{"formula": "amorphous InGaZnO4 of low density (5.24 g/cm³)", "case": "Zn atom (with a share of the trapped electrons; neighbours O at 2.02, 2.03 and 2.07 Å; nearest metal Ga at 2.63 Å; 1.59 Å from the defect) at an O vacancy holding one H (charge -1; as H on metal; the missing O was bonded to 1 Ga and 2 Zn; nearest metals Zn at 1.3 Å, Zn at 1.6 Å, Ga at 1.7 Å, In at 3.1 Å and Zn at 3.5 Å)", "xc": "r²SCAN", "remark": "a learned potential made the glass; metals trap two of the electrons, and in HSE06 such forms are almost never as stable as charge +1", "additional s electron count in the atom's sphere compared with its defect-free value": 0.05}